formula & functional & remark & molar reaction enthalpy Δ$_{r}$H at T = 298 K [kJ mol⁻¹] \\
\hline
gas-phase oxidative addition Rh(MeCp) + CH3OH → RhH(CH3O)(MeCp) & CCSD(T)//ωB97X-D3(BJ) & the same calculation in ωB97M-V missed its lab check on transition metals' reaction enthalpies & -141.0 \\
gas-phase conversion of TiHBr$_{3}$ to TiH$_{2}$Br$_{2}$ via protonolysis by H$_{2}$ with release of HBr & r2SCAN-D4//ωB97X-D3(BJ) & the same calculation in ωB97M-V missed its lab check on transition metals' reaction enthalpies & 201.5 \\
gas-phase ligand exchange via proton transfer Ti(CH3)Cl3 + (CH3)2NNH2 → Ti(CH3N(CH3)NH)Cl3 + CH4 & PBE0-D3(BJ)//ωB97X-D3(BJ) & the same calculation in ωB97M-V missed its lab check on transition metals' reaction enthalpies & -165.3 \\
gas-phase conversion of Ta(CH$_{3}$)$_{3}$(NH$_{2}$)Cl to Ta(CH$_{3}$)$_{3}$(NH$_{2}$)$_{2}$ via protonolysis by NH$_{3}$ with release of HCl & r2SCAN-D4//ωB97X-D3(BJ) & the same calculation in ωB97M-V missed its lab check on transition metals' reaction enthalpies & 90.6 \\